Formula, Space group, Theory, Bulk modulus K [GPa]
Ni8Ta5, R-3m, r2SCAN meta-GGA, 231
half-Heusler ZrNiSn, F-43m, r2SCAN+rVV10, 136